molybdenum (110) with 0.5 monolayer of adsorbed oxygen in threefold hollow sites, forming a (2×1) superstructure, one impact of a neutral 50 eV Ar atom, incident along the normal, on a line that passes 0.97 Å from Mo 0.1 Å below the top and 1.70 Å from Mo at the top, slab at 0 K, depths below the host's highest atom, negative above it by r²SCAN molecular dynamics (remark: one trajectory, not a mean) → rise in potential energy 23 fs into the simulation 25.88 eV, rise in potential energy 32.4 fs into the simulation 17.39 eV, rise in potential energy 60 fs into the simulation 22.97 eV, rise in potential energy 73.2 fs into the simulation 23.39 eV, rise in potential energy 86.1 fs into the simulation 26.80 eV, rise in potential energy 111.7 fs into the simulation 32.23 eV
monoclinic HfO2 (-111) slab, initially bare and then modified by exchanging O for 2 Cl (3.1 per nm²), recoil ejection of HfCl from the surface, kick along the outward normal to the group HfCl as a whole with ligands that it shared with its neighbours, which has 4 Hf-O, 1 Hf-Cl and 1 Cl-Hf bonds to the surface and whose Hf lies 2.33 Å below the highest atom, 1.31 nm² cell at 0 K, one trajectory after a recoil of 25.31 eV by r²SCAN molecular dynamics → rise in potential energy 338.8 fs into the simulation 16.71 eV